Calculated properties

missing oxygen atom in amorphous In-Ga oxide with an In-to-Ga atomic ratio of 1:5, number of atoms: 180, sample index: 8 by HISS + transition-state theory with r2SCAN prefactors (remark: a learned potential made the glass; not checked against measurements) => log10 defect diffusivity (cm²/s), 100 °C, E_F at conduction band minimum, trapping at q = 0 -25.7, log10 defect diffusivity (cm²/s), 200 °C, E_F at conduction band minimum, trapping at q = 0 -20.3, log10 defect diffusivity (cm²/s), 300 °C, E_F at conduction band minimum, trapping at q = 0 -16.7, log10 defect diffusivity (cm²/s), 400 °C, E_F at conduction band minimum, trapping at q = 0 -14.3
Ga3≡N• dangling bond near the Si3N4/polar GaN interfaces, 0.8 Å into the GaN from interface 2, the N face, (000-1), of GaN against Si3N4, total charge 0, reaction: N-H + H′2 → N-H′ + HH′ by r2SCAN+rVV10 + transition-state theory with a kT/h prefactor (remark: one path at one site in one model; an end point may not be fully relaxed; more than one step, with one saddle converged; not checked against measurements) => zero-point-corrected log10 of the reverse reaction rate in s⁻¹ at 125 °C 5.0, zero-point-corrected log10 of the reverse reaction rate in s⁻¹ at 400 °C 8.4